Calculated properties

Q: What does MACE-MPA-0 (machine-learned potential) give for FeTi2S4 in C2/m?
A: The average volume per atom is 15.8 Å³ per atom.

Task: estimate the PBEsol result for an O substitutional on N (O(N)) (site 3 of 6) in InGa4YN6 in P3m1 (1 in 18).
Answer: ΔE_sub -1.55 eV

Task: estimate the PBEsol result for a neutral P vacancy defect (Vac(P)) in ordered GaAs0.75P0.25 in P-43m (32-atom cell).
Answer: mean outward displacement of first-shell atoms from the defect site -0.205 Å and largest host-atom relaxation distance 0.205 Å

Q: What does optB88-vdW give for a neutral Si vacancy defect (Vac(Si)) (4-fold site) in β-CeIr2Si2 (30-atom cell)?
A: The net spin magnetic moment per cell is 2.532 μ_B and the largest local magnetic moment (spin contribution) is 0.453 μ_B.

Q: What does PBE give for a neutral H interstitial in Sr2Zr7O16 in R-3 (25-atom cell, from the pure elements) (remark: doubtful: it includes the strain energy of another functional's geometry)?
A: The formation energy E_f is 1.99 eV.

Task: estimate the WC result for the (110) surface of FeNiB in Fmmm (7.1 Å film).
Answer: average DOS within approximately ±0.2 eV of the Fermi level 0.822 states/eV per atom, spin polarisation of the electronic states near the Fermi level -36.93 % and largest local magnetic moment (spin contribution) 2.682 μ_B

Q: What does LDA give for a Cl substitutional on O (Cl(O)) (next to 1 Mn and 2 Ru) in RuMnO4 in Cmmm (25% Cl) (remark: doubtful)?
A: The average DOS within approximately ±0.4 eV of the Fermi level is 0.546 states/eV per atom, the spin polarisation of the electronic states near the Fermi level is 4.87 %, the net spin magnetic moment per cell is 1.848 μ_B and the largest local magnetic moment (spin contribution) is 2.264 μ_B.

Task: estimate the MACE-MPA-0 (machine-learned potential) result for Sr2HfSiO6 in Fm-3m.
Answer: average volume per atom 11.8 Å³ per atom